First-principles data

With DFT (r2SCAN), we obtain for monoclinic Hf2Zn2GeO8 in C2/m, no. 12 a V/N of 12 A^3/atom.
With DFT (PBEsol), we obtain for cubic BiCu3S4 in P-43m, no. 215 a V/N of 20 A^3/atom.
Calculations on rhombohedral InSbF6 in R-3, no. 148 with DFT (PBEsol) yield an E_form of -2.2 eV/atom.
Calculations on tetragonal ordered Mg0.5Zn0.5PbS2 in I-4, no. 82 with PET-OMat-S (machine-learned potential) (remark: doubtful: it relaxed to a cell whose proportions differ from the given one's by over 8%) yield a lowest q = 0 optical phonon frequency ν_opt (minus sign if imaginary) of 38.83 1/cm.
With hybrid DFT (HSE06), we obtain for rhombohedral CdNaF3 in R3c, no. 161 (+2% strain along the [11-20] axis, no transverse cell relaxation) a theoretical band gap of 5.5 eV.
With hybrid DFT (HSE06), we obtain for orthorhombic CuAuO in Cmcm, no. 63 a theoretical band gap of 1.2 eV.
With r2SCAN+rVV10, we obtain for tetragonal CuCoNb2 in I4/mmm, no. 139 (+3% uniaxial deformation along [110]) a V/N of 14 A^3/atom.
Calculations on tetragonal Ni12NbZrSb2 in I4/mmm, no. 139 with hybrid DFT (HSE06) yield a theoretical band gap of 0.0 eV.
With AM05, we obtain for cubic TaGe in P213, no. 198 an electronic density of states near the Fermi level (within about 0.2 eV) of 0.321 states/eV per atom.
With MACE-MPA-0 (machine-learned potential), we obtain for tetragonal Zr4NO in P-421m, no. 113 a V/N of 16 A^3/atom.
With DFT (PBEsol), we obtain for MnNiGe in P63/mmc an electronic density of states near the Fermi level (within about 0.2 eV) of 0.671 states/eV per atom, a degree of spin polarisation around EF of -13.20 %, a maximum local spin moment of 2.585 Bohr magnetons, a magnetocrystalline anisotropy energy (MAE, easy axis positive) of 0.018 meV atom⁻¹, a magnetocrystalline anisotropy energy per unit volume (positive values favor an easy axis) of 0.236 MJ/m³ and a M_orb for the most magnetic atomic species of 0.012 Bohr magnetons.
Calculations on rhombohedral YGdP2 in R-3m, no. 166 ((0001)-plane biaxial strain: +2.4%) with DFT (PBEsol) yield a cell parameter a of 4.075 Å, a c of 19.12 Å, a mass per unit volume of 5.582 g/cc, a mean nearest-neighbour distance of 2.839 Å, a min. P–1NN distance of 2.837 Å and a first-shell P bond distance (max.) of 2.846 Å.
Calculations on rhombohedral Cu2Pt3Co2 in R3m, no. 160 with EAM (force field) (remark: without LO-TO splitting) yield a maximum zone-center phonon frequency (no LO-TO splitting) of 268 1/cm.
With PET-OMat-S (machine-learned potential), we obtain for orthorhombic CdMg2S2Te in Cmc21, no. 36 a GH of 16.06 GPa, a VRH-averaged elastic modulus E of 43.22 GPa, a Hill-averaged Poisson ratio of 0.345, a polycrystalline longitudinal elastic wave velocity vl of 4.348 km/s, a transverse sound velocity vt of the polycrystalline aggregate of 2.112 km/s and a Debye characteristic temperature from elastic data of 235.2 K.
With MS2, we obtain for tetragonal IrTa2 in I4/mmm, no. 139 (+1% uniaxial deformation along [001]) a V/N of 17 A^3/atom.
With hybrid DFT (HSE06), we obtain for orthorhombic Al2NP in Pmn21, no. 31 (remark: doubtful) a hole effective mass mh* harmonically averaged over directions of 0.402 m_0.